First-principles data

Q: What does RPBE//r2SCAN+rVV10 give for an inhibitor layer of pyrrole (bound by pyrrole → C4H4N* + ½ H2) on W (110), bare (surface cell area 1.48 nm²) (remark: r2SCAN+rVV10 missed its lab check on layers' densities and losses; the full layer is unfavourable at 200 °C and 100 Pa)?
A: The mean reaction energy of the molecules added between 4 and 4.7 per nm² is 0.67 eV and the mean reaction energy of the molecules added between 4.7 and 5.4 per nm² is 2.08 eV.

Q: What does BEEF-vdW on rev-vdW-DF2 geometries give for an ordered monolayer of the phosphonic acid C6H7O3P (R-PO(OH)2 → RPO3* + H2, R = phenyl) on bare (110)-oriented molybdenum surface (remark: not checked against measurements; a small difference, which magnifies errors)?
A: The reaction energy per additional molecule as coverage goes from 3.58 to 4.09 nm⁻² (negative if favourable) is -2.6 eV and the reaction energy per additional molecule as coverage goes from 4.09 to 4.77 nm⁻² (negative if favourable) is 0.3 eV.

Task: estimate the HSE06-D3(BJ)//r2SCAN+rVV10 result for an inhibitor layer of phenol (bound by phenol + OH* → C6H5O* + H2O) on amorphous Al$_{2}$O$_{3}$ surface bearing 7.2 OH groups per nm² (surface cell area 1.11 nm²) (remark: r2SCAN+rVV10 missed its lab check on layers' densities and losses; one patch of a glass that a learned potential made; the slab has a lower form).
Answer: mean reaction energy of the molecules added between 0 and 0.9 per nm² -0.72 eV, mean reaction energy of the molecules added between 0.9 and 1.8 per nm² -0.55 eV, mean reaction energy of the molecules added between 1.8 and 2.7 per nm² -0.41 eV, mean reaction energy of the molecules added between 2.7 and 3.6 per nm² -0.42 eV and mean reaction energy of the molecules added between 3.6 and 4.5 per nm² 0.38 eV

Task: estimate the rev-vdW-DF2 result for an ordered monolayer of the thiol C12H23F3S (R-SH → RS* + ½ H2, R = 12,12,12-trifluorododecyl) on bare (100)-oriented copper surface (remark: not checked against measurements; without the metal adatoms that real thiolates bind; a small difference, which magnifies errors).
Answer: reaction energy per additional molecule as coverage goes from 3.16 to 3.94 nm⁻² (negative if favourable) -2.6 eV and reaction energy per additional molecule as coverage goes from 3.94 to 4.51 nm⁻² (negative if favourable) -1.9 eV

Q: What does r2SCAN+rVV10 on rev-vdW-DF2 geometries give for an ordered monolayer of the alcohol C8H18O (R-OH → RO* + H*, R = octyl, H* on a surface anion) on bare monoclinic HfO2(-111) (remark: not checked against measurements; a small difference, which magnifies errors; at one density or more, protons moved, so the layer isn't quite the equation's product)?
A: The reaction energy per additional molecule as coverage goes from 2.29 to 4.58 nm⁻² (negative if favourable) is -1.9 eV.

Task: estimate the BEEF-vdW on rev-vdW-DF2 geometries result for an ordered monolayer of the alcohol C12H26O (R-OH → RO* + ½ H2, R = dodecyl) on bare Ru(0001) (remark: not checked against measurements; a small difference, which magnifies errors).
Answer: reaction energy per additional molecule as coverage goes from 3.97 to 4.54 nm⁻² (negative if favourable) -0.2 eV and reaction energy per additional molecule as coverage goes from 4.54 to 5.29 nm⁻² (negative if favourable) -2.2 eV

Task: estimate the rev-vdW-DF2//r2SCAN+rVV10 result for an inhibitor layer of (tert-butyl)(dimethylamino)dimethylsilane (bound by SiMe2(tBu)(NMe2) + H* → SiC6H15* + C2H7N) on methylated amorphous SiO2 (a model of SiOCH), with 2.8 Si-CH3 and 1.4 OH per nm² (1.45 nm² cell) (remark: r2SCAN+rVV10 missed its lab check on layers' densities and losses; one more molecule would fit; one patch of a glass that a learned potential made; the slab may have a lower form).
Answer: mean reaction energy of the molecules added between 0 and 0.7 per nm² -1.02 eV and mean reaction energy of the molecules added between 0.7 and 1.4 per nm² -0.24 eV